compound & symmetry & system & method & remark & result \\
\hline
InGaZnO4 & P2/m & complex of Si at the Ga position and an In-site vacancy, Ga and Zn ordered in rows, charge -1, spin 1/2, on the In site with 6 O at a mean 2.19 Å, about C1 symmetry, nucleus: Ga with 5 O at 1.87 to 2.15 Å, 4.79 Å from the atom with the most spin & PBEsol on HSE06 geometries & the sign means little, as η is near 1 & ⁶⁹Ga quadrupolar coupling constant CQ -6.70 MHz \\
bare AlN(000-1)-2×2 surface with Al adatoms & - & reaction H2O(g) → OH* + H* (dissociative adsorption; OH goes to the Al adatom and H to the N rest atom) at an adatom and the nearest rest atom (bare Al and bare N), cell cross-section 1.00 nm² parallel to the surface & r2SCAN+rVV10 & not checked against measurements & E_ads before reaction (negative = bound) -1.51 eV; product energy referenced to the separated reactants -3.79 eV \\
TiAl & P4/mmm & H trapped at a vacancy of Al, H next to 4 Ti, including the vacancy's formation, H taken from H2 gas, removed Al referred to the pure element & r²SCAN & not checked against measurements; run without spin, though r2SCAN would give the crystal moments & E_sol (no ZPE) 2.27 eV; heat of solution with zero-point correction 2.31 eV \\
hcp Co & P6_3/mmc & substitutional P dopant & PBEsol & the same calculation in RPBE missed its lab check & isotropic elastic dipole (positive for lattice expansion) -2.2 eV \\
Rh & Fm-3m & C migration by the interstitial mechanism, path: the lowest for long-range travel & PBEsol & this method missed its lab check & activation energy for migration under hydrostatic strain, volume change -1.5% 1.908 eV; activation energy for migration under hydrostatic strain, volume change +1.5% 1.754 eV; minimum hopping barrier among orientations at ε_biaxial = -2% in the (111) plane 1.808 eV; minimum hopping barrier among orientations at ε_biaxial = +2% in the (111) plane 1.383 eV; activation energy for migration in the most favorable orientation, uniaxially stressed along [100] to -1% strain 1.843 eV; activation energy for migration in the most favorable orientation, uniaxially stressed along [100] to +1% strain 1.803 eV \\
H_i in the interfacial region of Al2O3 on Si(001) & - & 0.2 Å into the Si from interface 2, the lower (001) face of Si against Al2O3, bonded to 1 O at charge +1, bonded to 1 Si at charge -1 & HSE06 & one site in one model; a metastable level; this method missed its lab check; includes rebonding & defect level for the vertical transition from charge 0 to -1, measured from the silicon valence band edge 1.32 eV; E(q = -1, geometry of q = 0) − E(q = -1, relaxed geometry) 0.93 eV; 1D configuration coordinate offset ΔQ, charge states 0/-1 7.4 amu^½ Å \\
β-Si3N4 & P6_3/m & complex of Hf at the Si position and a N-site vacancy, q = +1, N site (3 × Si, 1.73 Å) & r²SCAN & the vacancy's electrons may be shared out unevenly & q_Bader(N) averaged over 2 atoms 3.1 Å from the defect center -2.29 e; QTAIM charge of a single Si atom 3.1 Å away from the defect centre 3.09 e; QTAIM charge of a single Si atom 3.2 Å away from the defect centre 3.09 e; q_Bader(N) averaged over 2 atoms 3.4 Å from the defect center -2.30 e; QTAIM charge of a single N atom 3.5 Å away from the defect centre -2.31 e \\
Pca2₁ Hf0.5Zr0.5O2 with 12.5% Bi on cation sites, compensated by vacancies on 3.12% of O sites & - & zero external stress, random alloy modelled by one Hf14Zr14Bi4O62 SQS & r2SCAN+rVV10 & - & ECN of O 3.2; mean bond length around O 2.139 angstrom \\
Co substituting for one Ta atom at a depth of 4.6 Å in Ta(110) & - & - & rev-vdW-DF2 & a lower magnetic state may have been missed & h_Co above the clean-surface top atomic plane -4.63 angstrom; Co off-centering distance 0.05 angstrom; distance from the cobalt atom to its nearest tantalum neighbor 2.78 angstrom; Bader effective charge of Co -0.82 e; max. host atom displacement 0.13 angstrom \\
HfZrO4 & Pc & La at the Hf position, polar orthorhombic phase, Hf and Zr in alternate (001) planes, charge 0, spin 1/2, about C1 symmetry, nucleus: Zr with 7 O at 2.03 to 2.27 Å, 2.27 Å from the atom with the most spin & HSE06 & a lower, rearranged state exists; the defect's images may have set the spin's place & ⁹¹Zr quadrupole coupling constant CQ -33.6 MHz; η 0.35; atomic spin population (Voronoi partitioning) -0.004 electrons; integrated s spin density inside the atomic PAW sphere -0.001 electrons; Nd↑ − Nd↓ in the atom's PAW sphere -0.004 electrons \\
gas-phase reaction Al(MeCp)I2 → AlI2 + MeCp & - & - & r2SCAN+rVV10//PBE0-D3(BJ) & not checked against measurements & ΔHr(T = 298 K) 298.1 kJ/mol \\
second transition state in the aqueous cleavage of the Ta-O bond of TaO(OH)2-OTaO(OH)2 (a cluster model of Ta2O5) by HO2⁻ (keeping its O-O bond) & - & 3 further explicit waters, etchant at 1 mol/L, a path on which the metal first binds the new group; at this point: H transfer & B3LYP-D4/C-PCM & - & d(Ta–O) for the bond to the leaving group 2.180 angstrom; imaginary-mode frequency νi (magnitude) 270 1/cm \\